Calculated properties

Task: estimate the r2SCANh result for Pb3STeSe in C2/m.
Answer: calculated band gap 1.09 eV

Q: What does DFT (r2SCAN) give for HgIn4As4S in R3m (remark: doubtful: the gap is so narrow that the bands may be crossed or inverted)?
A: The calculated band gap is 0.02 eV.

Task: estimate the DFT (PBEsol) result for orthorhombic CdZn₂STe₂ in C222, #21 ((001) plane strained biaxially by +2%, remaining dimensions unchanged).
Answer: calculated band gap 0.00 eV

Q: What does hybrid DFT (HSE06) give for monoclinic Y₂WO₆ (yttrium oxytungstate) in C2/m, #12?
A: The calculated band gap is 3.34 eV.

Q: What does mBJ give for rhombohedral SnGeSeTe in R3m, #160?
A: The calculated band gap is 0.60 eV.

Task: estimate the DD-PBE0 result for monoclinic Cd₂Al₂SiGeO₈F₂ in C2, #5.
Answer: calculated band gap 5.85 eV

Task: estimate the r2SCAN+D3(BJ) result for Mg3Y2LuN3O3 in C2/m.
Answer: calculated band gap 1.43 eV

Q: What does hybrid DFT (HSE06) give for orthorhombic ordered Mg₀.₇₅Cd₀.₂₅O in Pmmm, #47?
A: The calculated band gap is 3.42 eV.

Task: estimate the mBEEF result for trigonal KNiGaF₆ in P312, #149 (++− spin pattern).
Answer: calculated band gap 3.63 eV

Q: What does r2SCAN+D3(BJ)-ATM give for monoclinic C₄H₆S₂ in P2₁/c, #14?
A: The calculated band gap is 1.80 eV.

Q: What does DFT (r2SCAN) give for rhombohedral BaCrF₆ in R3̄m, #166 (spin polarization neglected)?
A: The calculated band gap is 0.00 eV.

Q: What does HSE12 give for RbTlAg2Te2 in Pmma (P2/m order with 50% unlike pairs) (remark: doubtful: a label or description may not fit the structure that was computed)?
A: The calculated band gap is 1.48 eV.

Task: estimate the DFT (PBEsol) result for orthorhombic Fe₂Co₄Si₃Ge in Pmm2, #25 (-2% strain applied along the [001] axis).
Answer: calculated band gap 0.00 eV

Task: estimate the PBEsol+DMFT result for cubic Mg₂RuH₆ in Fm3̄m, #225 (under an applied pressure of 12 GPa).
Answer: calculated band gap 3.07 eV

Task: estimate the hybrid DFT (HSE06) result for tetragonal KAu₂P in I4̄2d, #122 ((001) plane strained biaxially by +1.5%) (remark: doubtful).
Answer: calculated band gap 1.64 eV

Q: What does DFT (PBEsol) give for trigonal Hf₃TiC₂S₂ in P3m1, #156?
A: The calculated band gap is 0.00 eV.